Computed values

Ga7As3Sb4 (space group Cm), Pb substituting for Ga (site 5 of 7), 1 in 21 | DFT (r2SCAN) | lattice parameter along the a axis 7.327 angstrom | lattice parameter b 4.228 angstrom | unit-cell parameter c 24.32 angstrom | average distance from the impurity site to the 4 nearest atoms 2.830 angstrom | volume change per atom 2.035 %